{"formula": "α-quartz silicon dioxide", "case": "Sc substitutional on Si, charge 0, spin 1/2, about C1 symmetry, nucleus: Sc with 4 O at 1.89 to 2.11 Å, part of the defect, 2.11 Å from the atom with the most spin", "xc": "HSE06 hybrid DFT", "remark": "transition-metal guests' couplings missed their lab check; HSE06, which gave the structure, may spread the hole too far", "isotropic ⁴⁵Sc hyperfine coupling a [MHz]": -20.2, "axial ⁴⁵Sc hyperfine coupling b (A∥ = a + 2b) [MHz]": -0.21}
{"formula": "diamond cubic elemental silicon", "case": "Sc interstitial, charge +1, spin 1, about C3v symmetry, nucleus: Sc with 10 Si at 2.50 to 2.82 Å, part of the defect and with the most spin", "xc": "r2SCAN on HSE06 geometries", "remark": "transition-metal guests' couplings missed their lab check; the ground state is unsure; the orbital term is left out, and may be large", "isotropic ⁴⁵Sc hyperfine coupling a [MHz]": 11.5, "axial ⁴⁵Sc hyperfine coupling b (A∥ = a + 2b) [MHz]": -3.31}